| formula | symmetry | theory | remark | result | measured |
|---|---|---|---|---|---|
| InBPSb | R3m | PBEsol | - | speed of sound (shear waves, polycrystal) 2.939 km/s; elastic Debye temperature θ_D 349.5 K | - |
| SrCuGaN | P4/nmm | HISS+SOC | doubtful | D(E) averaged from about 0.2 eV below to about 0.2 eV above E_F 0.207 states/eV per atom | - |
| Zn3Ga3SbAs2S3 | Cm | PET-OMat-S (machine-learned potential) | - | V/N 23.2 Å³ per atom | - |
| CuAu-ordered copper indium sulfide | P-4m2 | HSE06 | - | calculated electronic band gap 1.17 eV | CuInS2 (chalcopyrite, I-42d): band gap = 1.5 eV |